First-principles data

When Pb3CdS4 (space group R-3m) is calculated with DFT-PBEsol, the orientationally averaged effective hole mass (harmonic average) is 0.281 m_0, the Voigt–Reuss–Hill shear modulus is 26.53 GPa, the E_VRH is 70.12 GPa, the C11 is 96.18 GPa and the C12 is 49.46 GPa. When In2KClBr2 (space group I4/mmm) is calculated with DFT (r2SCAN), the orientationally averaged effective hole mass (harmonic average) is 0.381 m_0.